{"compound": "Cu-doped (10-12)[1-210] symmetric tilt GB in hcp Ru", "system": "replacing ruthenium 1.9 Å from the grain-boundary plane, one solute atom for every 0.69 nm²", "method": "DFT-r2SCAN", "remark": "this method missed its lab check", "segregation energy from a substitutional site in bulk Ru (negative if bound) [eV]": -0.27}